First-principles data

DFT-r2SCAN predicts that intermetallic ZrAu3Zn (C2/m) has an average imaginary part of the interband relative permittivity (800–2500 nm) of 31.

DFT-r2SCAN gives intermetallic LaMgNiAl (Cmc21) an average imaginary part of the interband relative permittivity (800–2500 nm) of 34.